DFT results

Q: What does DFT (r2SCAN) give for the (101) surface of Nb5W4Al (P4/mmm) (6.4 Å film)?
A: The density of states within about 0.2 eV of the Fermi level is 0.974 states/eV per atom.

Q: What does DFT (LDA) give for a (101)-oriented AuTa surface (No. 123) (11.8 Å thin film)?
A: The density of states within about 0.2 eV of the Fermi level is 0.767 states/eV per atom.

Task: estimate the TASK result for a thin film exposing the (101) face of AgScAs2 (slab thickness of about 11 Å, surface indexed in the ordered cell).
Answer: density of states within about 0.2 eV of the Fermi level 0.352 states/eV per atom

Q: What does DFT (PBEsol) give for a (100)-oriented Ga2IrLa5 surface (No. 55) (11.9 Å thin film)?
A: The density of states within about 0.2 eV of the Fermi level is 1.110 states/eV per atom.

Q: What does r²SCAN+rVV10 give for AlCo2Ta2 (No. 127)?
A: The density of states within about 0.2 eV of the Fermi level is 0.575 states/eV per atom.

Task: estimate the hybrid DFT (HSE06) result for a (100)-oriented NbGeAs surface (No. 129) (7.1 Å thin film).
Answer: density of states within about 0.2 eV of the Fermi level 0.401 states/eV per atom

Q: What does hybrid DFT (HSE06) give for a (100)-oriented ZnNiPtTi surface (No. 119) (7.6 Å thin film)?
A: The density of states within about 0.2 eV of the Fermi level is 0.504 states/eV per atom.

Q: What does DFT (r2SCAN) give for the (010) surface of Y2FeC2 (C2/m) (10.0 Å film)?
A: The density of states within about 0.2 eV of the Fermi level is 0.418 states/eV per atom, the spin polarisation near the Fermi level is 10.21 % and the largest spin moment on one atom is 1.994 μB.

Q: What does hybrid DFT (HSE06) give for the (110) surface of Mn3Fe4Co2Ni (Pmmm) (4.0 Å film)?
A: The density of states within about 0.2 eV of the Fermi level is 0.364 states/eV per atom, the spin polarisation near the Fermi level is -11.90 % and the largest spin moment on one atom is 4.135 μB.

Q: What does DFT (LDA) give for a (10-10) film of Nb6CN2 (about 9 Å thick (on the ordered crystal's own axes), with W for the outermost Nb)?
A: The density of states within about 0.2 eV of the Fermi level is 0.666 states/eV per atom.

Q: What does hybrid DFT (HSE06) give for a (001)-oriented Pd2Te surface (No. 139) (8.2 Å thin film)?
A: The density of states within about 0.2 eV of the Fermi level is 0.431 states/eV per atom.

Task: estimate the SCAN+rVV10 result for a (110)-oriented In4MgSr5 surface (No. 123) (8.6 Å thin film).
Answer: density of states within about 0.2 eV of the Fermi level 0.841 states/eV per atom